Simulation summary

According to PBE+D3, the (11-20) surface plane of ordered Na1.5Li1.5Sb in P3m1, No. 156 (film thickness 7.6 Å) has a theoretical band gap of 0.7 eV.
According to HSE06, the (11-20) surface plane of ordered Cd0.5Hg0.5Se0.5Te0.5 in R3m, No. 160 (film thickness 4.5 Å) has a theoretical band gap of 2.2 eV.
At the RPBE+D3 level, the (11-20) surface plane of K4BePAs in R3m, No. 160 (film thickness 11.3 Å) shows an electron affinity of 2.0 eV.
According to r2SCAN, Ti2SeS in Imm2 has a lattice constant a of 3.344 Å, a lattice constant b of 6.611 Å and a lattice constant c of 5.795 Å.
At the PET-MAD-S 1.6 (machine-learned potential) level, the (110) surface plane of fcc iridium (film thickness 5.5 Å) shows a surface energy of 3.1 J/m².
At the PBE level, spinel cadmium aluminate shows a lattice constant a of 8.476 Å.
According to PBEsol, the (11-20) surface plane of ordered AlP0.5As0.5 in R3m, No. 160 (film thickness 5.9 Å) has a surface energy of 0.9 J/m².
According to optB88-vdW, a neutral vacancy on the Nb sublattice in Ta2NbC3 in P-3m1, No. 164 (24-site supercell, all Δμ = 0 relative to the elemental phases) (remark: doubtful: it includes the strain energy of another functional's geometry) has a formation energy of 4.1 eV.
At the SevenNet-l3i5 (machine-learned potential) level, Hf2ZrTi3H6 in Pm, No. 6 shows a bulk modulus of 128 GPa.
At the PBEsol level, a (111)-oriented film of rhodium metal (thickness ≈ 11 Å) shows a lattice constant a of 2.675 Å, a mean distance to the nearest neighbour of 2.646 Å and a height between the outermost atoms of 8.636 Å.
At the PBE level, N substituting for O (site 1 of 4) in HfTiO4 in Pmn21 (1 in 16) shows a theoretical widest gap near the Fermi level of 2.386 eV and a theoretical gap between filled and empty levels of 0.736 eV. As measured, HfTiO4 (orthorhombic, Pbcn) has an optical gap of 3.42 eV (film, annealed, indirect allowed transition, XPS Hf:Ti 0.38:0.62, optical absorption).
According to PBE, the (10-11) surface plane of ilmenite-type zinc metastannate in R-3, No. 148 (film thickness 8.9 Å) has an electron affinity of 5.6 eV.
At the PBEsol+D3(BJ) level, a two-dimensional structure of bismuth telluride in R-3m, No. 166 (2-layer-thick film) shows a mean electron effective mass of 0.08 electron masses.
At the r²SCAN+rVV10 level, a neutral vacancy on the Mo sublattice (site 1 of 2) in ordered NbMoSe2.5Te1.5 in Pm, No. 6 (supercell size: 24 atoms) (remark: doubtful: the average over energy may be far from the value at the Fermi level itself, and can even change the other way) shows a density of states within about 0.4 eV of the Fermi level of 0.621 states/eV per atom.
According to HSE06@PBE, Li2BiNbO6 in R-3 has a theoretical smallest direct gap of 3.479 eV.
At the SevenNet-l3i5 (machine-learned potential) level, BiSb5Ni6 in R32, No. 155 shows a bulk modulus of 106 GPa.
At the PBE level, YSc2In2N5 in I4mm shows an elastic constant C13 of 117.3 GPa, an elastic constant C33 of 256.0 GPa, an elastic constant C44 of 118.9 GPa, a Poisson's ratio (Hill average) of 0.240, a longitudinal speed of sound in a polycrystal of 7.089 km/s and a transverse speed of sound in a polycrystal of 4.145 km/s.
At the r²SCAN+rVV10 level, the (010) surface plane of NbVO5 in Cm, No. 8 (film thickness 3.7 Å) shows a theoretical band gap of 2.6 eV.
According to RPBE, Si2GeO6 in C2, No. 5 (remark: doubtful: it includes the strain energy of another functional's geometry) has an energy of mixing from SiO2 and GeO2 in the P3221 structure of 12.86 meV/atom.
At the LDA level, a F substitutional on O (site 2 of 6) in CuZnO2 in P3m1, No. 156 (1/18 substitution) shows a density of states within about 0.4 eV of the Fermi level of 0.614 states/eV per atom.
At the PBE level, Zn2SnGeO6 in R3 shows a lattice constant a of 5.215 Å, a lattice constant c of 13.76 Å, a density of 6.427 g/cm³, a mean distance to the nearest neighbour of 1.965 Å and a mean distance from Ge to its 6 nearest neighbours of 1.943 Å.
According to PBE, the (010) surface plane of ordered Ga0.5Al0.5As0.5P0.5 in Cm, No. 8 (film thickness 17.7 Å) (remark: doubtful: it includes the strain energy of another functional's geometry) has a surface energy of 0.7 J/m².
According to r2SCAN, the (010) surface plane of ordered Mg0.25Zn0.75O in Cm, No. 8 (film thickness 4.9 Å) (remark: doubtful: it includes the strain energy of another functional's geometry) has a surface energy of 1.3 J/m².
According to PBEsol, a neutral vacancy on the Re sublattice in Ti2ReB2 in P4/mbm, No. 127 (supercell size: 30 atoms) has a density of states within about 0.4 eV of the Fermi level of 0.412 states/eV per atom.
At the PBE level, ordered AlP0.25As0.25Sb0.5 in R3m, No. 160 shows a lowest optical phonon at the zone centre (negative if imaginary) of 43.66 cm⁻¹.
At the PBEsol level, SnHfGe2O8 in P2, No. 3 shows an energy of mixing from SnGe3O8 and SnHf3O8 in the P2 structure of 38.13 meV/atom.
According to PBE, the (110) surface plane of zincblende aluminum phosphide (film thickness 5.8 Å) has a surface energy of 0.9 J/m².
According to LAK, Pb substituting for Hf in HfZrN2 in Pmma (25% Pb) has a density of states within about 0.4 eV of the Fermi level of 0.283 states/eV per atom.
According to r2SCAN, a Ga substitutional on Si (site 2 of 3) in WSiC2 in P3m1, No. 156 (1/12 substitution) has a lattice constant a of 3.111 Å, a lattice constant c of 16.65 Å, a mean distance from the doped site to its 4 nearest neighbours of 2.029 Å and a change in volume per atom of 0.872 %.
According to RPBE, a neutral vacancy on the La sublattice in LaH2F in P6/mmm, No. 191 (32-site supercell, all Δμ = 0 relative to the elemental phases) (remark: doubtful: it includes the strain energy of another functional's geometry) has a formation energy of 10.8 eV.
At the PBE level, YAl3O6 in Cm, No. 8 shows a lattice constant a of 12.45 Å, a lattice constant b of 3.139 Å, a lattice constant c of 5.920 Å, a density of 3.895 g/cm³, a mean distance to the nearest neighbour of 1.843 Å and a mean distance from Y to its 6 nearest neighbours of 2.228 Å.
According to PET-OMat-S (machine-learned potential), ordered CsCd0.5Hg0.5Cl3 in Fm-3m, No. 225 has a formation energy of -1.5 eV per atom.